## BeO7W2 (C2)
r²SCAN results
ΔEf: -2.36 eV/atom